DFT results

Calculations on Ta3Al2C in P4132 (r2SCAN structure) with GGA-PBEsol yield a product ρλ of resistivity and mean free path (constant mean free path) of 36.0 ×10⁻¹⁶ Ω m².

Calculations on YRh2Si2 in #139 with TASK (remark: not checked against measurements) yield a product ρλ of resistivity and mean free path (constant mean free path, along a) of 18.1 ×10⁻¹⁶ Ω m², a product ρλ of resistivity and mean free path (constant mean free path, along c) of 11.4 ×10⁻¹⁶ Ω m² and a product ρλ of resistivity and mean free path (constant mean free path, averaged over directions) of 15.1 ×10⁻¹⁶ Ω m².

With LAK, we obtain for L21 Ni2NbSn (r2SCAN-relaxed structure) (remark: the lattice has imaginary phonons at 295 K in one or more functionals) a product ρλ of resistivity and mean free path (constant mean free path) of 12.2 ×10⁻¹⁶ Ω m².

Calculations on lanthanum molybdenum sulfide in #148 (r2SCAN-relaxed structure) with r2SCAN meta-GGA yield a product ρλ of resistivity and mean free path (constant mean free path, along a) of 85.8 ×10⁻¹⁶ Ω m², a product ρλ of resistivity and mean free path (constant mean free path, along c) of 26.4 ×10⁻¹⁶ Ω m² and a product ρλ of resistivity and mean free path (constant mean free path, from the conductivity's mean over directions) of 49.1 ×10⁻¹⁶ Ω m².

Calculations on C14 SrMg2 in P63/mmc (r2SCAN structure) with r2SCAN + spin-orbit coupling yield a product ρλ of resistivity and mean free path (constant mean free path, along a) of 19.7 ×10⁻¹⁶ Ω m², a product ρλ of resistivity and mean free path (constant mean free path, along c) of 21.9 ×10⁻¹⁶ Ω m² and a product ρλ of resistivity and mean free path (constant mean free path, from the conductivity's mean over directions) of 20.4 ×10⁻¹⁶ Ω m².

Calculations on NaTl-type LiZn with HSE06 hybrid DFT (remark: not checked against measurements) yield a product ρλ of resistivity and mean free path (constant mean free path) of 8.42 ×10⁻¹⁶ Ω m².

Calculations on Cu2HfIn in Fm-3m with r2SCAN + spin-orbit coupling (remark: not checked against measurements) yield a product ρλ of resistivity and mean free path (constant mean free path) of 12.6 ×10⁻¹⁶ Ω m².

With r2SCAN meta-GGA, we obtain for LaCoSi3 in #107 (r2SCAN-relaxed structure) a product ρλ of resistivity and mean free path (constant mean free path, along a) of 17.3 ×10⁻¹⁶ Ω m², a product ρλ of resistivity and mean free path (constant mean free path, along c) of 19.0 ×10⁻¹⁶ Ω m² and a product ρλ of resistivity and mean free path (constant mean free path, from the conductivity's mean over directions) of 17.8 ×10⁻¹⁶ Ω m².

With HSE06 hybrid DFT, we obtain for LaIr2Si2 in P4/nmm (r2SCAN structure) a product ρλ of resistivity and mean free path (constant mean free path, along a) of 11.7 ×10⁻¹⁶ Ω m², a product ρλ of resistivity and mean free path (constant mean free path, along c) of 38.5 ×10⁻¹⁶ Ω m² and a product ρλ of resistivity and mean free path (constant mean free path, from the conductivity's mean over directions) of 15.2 ×10⁻¹⁶ Ω m².

Calculations on SrMgIn3 in #119 (r2SCAN-relaxed structure) with GGA-PBEsol yield a product ρλ of resistivity and mean free path (constant mean free path, along a) of 20.1 ×10⁻¹⁶ Ω m², a product ρλ of resistivity and mean free path (constant mean free path, along c) of 39.2 ×10⁻¹⁶ Ω m² and a product ρλ of resistivity and mean free path (constant mean free path, from the conductivity's mean over directions) of 24.0 ×10⁻¹⁶ Ω m².

Calculations on Bi9I2 in #11 (after r2SCAN structural relaxation, unit cell with b < a < c) with GGA-PBEsol (remark: without dispersion, so weakly bound layers or chains may lie too far apart) yield a product ρλ of resistivity and mean free path (constant mean free path, from the conductivity's mean over directions) of 56.3 ×10⁻¹⁶ Ω m².

With r2SCAN + spin-orbit coupling, we obtain for YPb3 in #221 (r2SCAN-relaxed structure) a product ρλ of resistivity and mean free path (constant mean free path) of 13.3 ×10⁻¹⁶ Ω m².

With r2SCAN meta-GGA, we obtain for ZrRuSi in #189 (r2SCAN-relaxed structure) a product ρλ of resistivity and mean free path (constant mean free path, along a) of 41.3 ×10⁻¹⁶ Ω m², a product ρλ of resistivity and mean free path (constant mean free path, along c) of 6.71 ×10⁻¹⁶ Ω m² and a product ρλ of resistivity and mean free path (constant mean free path, from the conductivity's mean over directions) of 15.2 ×10⁻¹⁶ Ω m².

Calculations on Hg in R-3m (r2SCAN structure) with HSE06 hybrid DFT (remark: the lattice has imaginary phonons at 295 K in one or more functionals) yield a product ρλ of resistivity and mean free path (constant mean free path, along a) of 13.1 ×10⁻¹⁶ Ω m², a product ρλ of resistivity and mean free path (constant mean free path, along c) of 9.78 ×10⁻¹⁶ Ω m² and a product ρλ of resistivity and mean free path (constant mean free path, from the conductivity's mean over directions) of 11.8 ×10⁻¹⁶ Ω m².

Calculations on nickel nitride in #182 (r2SCAN-relaxed structure) with LAK yield a product ρλ of resistivity and mean free path (constant mean free path, along a) of 19.9 ×10⁻¹⁶ Ω m², a product ρλ of resistivity and mean free path (constant mean free path, along c) of 9.80 ×10⁻¹⁶ Ω m² and a product ρλ of resistivity and mean free path (constant mean free path, from the conductivity's mean over directions) of 14.8 ×10⁻¹⁶ Ω m².

With r2SCAN meta-GGA, we obtain for Li2AuSb in #216 (r2SCAN-relaxed structure) (remark: the lattice has imaginary phonons at 295 K in one or more functionals) a product ρλ of resistivity and mean free path (constant mean free path) of 120 ×10⁻¹⁶ Ω m².

With LAK, we obtain for zirconium tin carbide MAX phase (r2SCAN-relaxed structure) a product ρλ of resistivity and mean free path (constant mean free path, along a) of 12.3 ×10⁻¹⁶ Ω m², a product ρλ of resistivity and mean free path (constant mean free path, along c) of 23.6 ×10⁻¹⁶ Ω m² and a product ρλ of resistivity and mean free path (constant mean free path, from the conductivity's mean over directions) of 14.7 ×10⁻¹⁶ Ω m².

Calculations on LiPd2Sn in #225 with r2SCAN meta-GGA (remark: not checked against measurements; the phonons aren't converged; the lattice has imaginary phonons at 295 K in one or more functionals) yield a product ρλ of resistivity and mean free path (constant mean free path) of 8.28 ×10⁻¹⁶ Ω m².

With LAK, we obtain for platinum cobaltate delafossite (r2SCAN-relaxed structure) a product ρλ of resistivity and mean free path (constant mean free path, along a) of 15.0 ×10⁻¹⁶ Ω m², a product ρλ of resistivity and mean free path (constant mean free path, along c) of 25800 ×10⁻¹⁶ Ω m² and a product ρλ of resistivity and mean free path (constant mean free path, from the conductivity's mean over directions) of 22.4 ×10⁻¹⁶ Ω m².

Calculations on η-TiNi3 in #194 (r2SCAN-relaxed structure) with GGA-PBEsol yield a product ρλ of resistivity and mean free path (constant mean free path, along a) of 59.8 ×10⁻¹⁶ Ω m², a product ρλ of resistivity and mean free path (constant mean free path, along c) of 31.7 ×10⁻¹⁶ Ω m² and a product ρλ of resistivity and mean free path (constant mean free path, from the conductivity's mean over directions) of 46.1 ×10⁻¹⁶ Ω m².

With r2SCAN meta-GGA, we obtain for Li9Al4 in C2/m (r2SCAN structure, axes b < c < a) a product ρλ of resistivity and mean free path (constant mean free path, from the conductivity's mean over directions) of 21.2 ×10⁻¹⁶ Ω m².

With r2SCAN meta-GGA, we obtain for Re2SbO6 in #15 (r2SCAN-relaxed structure, b < c < a) a product ρλ of resistivity and mean free path (constant mean free path, from the conductivity's mean over directions) of 29.4 ×10⁻¹⁶ Ω m².

Calculations on YRhSi in #62 (after r2SCAN structural relaxation, unit cell with b < a < c) with LAK yield a product ρλ of resistivity and mean free path (constant mean free path, along a) of 29.4 ×10⁻¹⁶ Ω m², a product ρλ of resistivity and mean free path (constant mean free path, along b) of 15.7 ×10⁻¹⁶ Ω m², a product ρλ of resistivity and mean free path (constant mean free path, along c) of 27.6 ×10⁻¹⁶ Ω m² and a product ρλ of resistivity and mean free path (constant mean free path, from the conductivity's mean over directions) of 22.4 ×10⁻¹⁶ Ω m².

Calculations on RhHg2 in P4/mmm (r2SCAN structure) with HSE06 hybrid DFT yield a product ρλ of resistivity and mean free path (constant mean free path, along a) of 14.7 ×10⁻¹⁶ Ω m², a product ρλ of resistivity and mean free path (constant mean free path, along c) of 19.0 ×10⁻¹⁶ Ω m² and a product ρλ of resistivity and mean free path (constant mean free path, from the conductivity's mean over directions) of 15.9 ×10⁻¹⁶ Ω m².